{"formula": "cubic WO3", "case": "neutral oxygen-site vacancy (V_O), 32-atom host supercell, W-rich regime", "xc": "DFT-LDA", "formation energy E_f [eV]": 0.61}
{"formula": "GeSb2Te4", "sg": "R3m", "case": "sheet, 1 monolayer", "xc": "optB88-vdW", "remark": "doubtful", "ionization potential [eV]": 4.81}
{"formula": "CeTe3", "sg": "Cmcm", "case": "sheet, 2-layer slab", "xc": "PBE+D3(BJ)", "mean NN distance [Å]": 3.145, "height difference Δz between the highest and lowest atoms [Å]": 21.56, "average interlayer spacing [Å]": 12.51}
{"formula": "AgI", "sg": "I4/mmm", "case": "iodine-site sulfur (S_I), biaxial ε_∥ = -0.8% on (001), doping level 1/16", "xc": "DFT (PBEsol)", "a-axis length [Å]": 4.198, "c-axis lattice parameter [Å]": 5.941, "mean distance between the dopant and its 6 nearest neighbours [Å]": 2.608, "relative variation of the volume per atom [%]": -1.444}
{"formula": "antifluorite Rb2Se", "sg": "Fm-3m", "case": "(111) surface, 4.6 Å film", "xc": "HSE06@PBE", "calculated energy gap [eV]": 2.43}
{"formula": "Li3Ag", "sg": "P63/mmc", "case": "(0001)-oriented surface, 7.0 Å thick layer", "xc": "DFT (PBEsol)", "WF [eV]": 3.45}
{"formula": "Mg2CdZnO4", "sg": "P4mm", "case": "(110) surface, 6.6 Å film", "xc": "HSE06@PBE", "electron affinity [eV]": 3.60}
{"formula": "HfZrVTiO8", "sg": "Pm", "xc": "DFT (PBEsol)", "formation energy referenced to the Pm phases of HfZr2TiO8 and HfV2TiO8 [meV per atom]": 10.80}
{"formula": "Li2CdPb", "sg": "Fm-3m", "case": "cadmium-site indium (In_Cd), on 1 of 8 sublattice sites", "xc": "PBE+D3(BJ)", "remark": "doubtful", "average DOS within approximately ±0.4 eV of the Fermi level [states/eV per atom]": 0.258}
{"formula": "C54 TiSi2", "sg": "Fddd", "case": "titanium-site niobium (Nb_Ti), 25% Nb substitution", "xc": "DFT (PBEsol)", "average DOS within approximately ±0.4 eV of the Fermi level [states/eV per atom]": 0.285}
{"formula": "NbGe2", "sg": "P3212", "xc": "DFT (PBEsol)", "remark": "doubtful: the average over energy may be far from the value at the Fermi level itself, and can even change the other way", "average DOS within approximately ±0.4 eV of the Fermi level [states/eV per atom]": 0.362}
{"formula": "Janus SnSSe", "sg": "P3m1", "xc": "DFT-LDA", "average volume per atom [Å^3/atom]": 23.3}
{"formula": "NbMoN2", "sg": "P-6m2", "case": "(11-20)-oriented surface, 7.3 Å thick layer", "xc": "PET-MAD-S 1.6 (machine-learned potential)", "γ_surf [J/m2]": 1.88}
{"formula": "Fe2PtPd", "sg": "P4/mmm", "case": "(110)-oriented surface, 5.8 Å thick layer", "xc": "DFT (PBE)", "mean NN distance [Å]": 2.633, "slab thickness d between the centres of the outermost atoms [Å]": 3.882, "smallest interatomic separation [Å]": 2.587}
{"formula": "LuNi2B2C", "sg": "I4/mmm", "case": "(100)-oriented surface, 3.4 Å thick layer", "xc": "DFT-LDA", "average DOS within approximately ±0.2 eV of the Fermi level [states/eV per atom]": 0.500}
{"formula": "Al6SbP2As3", "sg": "P31m", "case": "(10-10)-oriented surface, 12.0 Å thick layer", "xc": "DFT (PBE)", "calculated direct band gap [eV]": 1.576}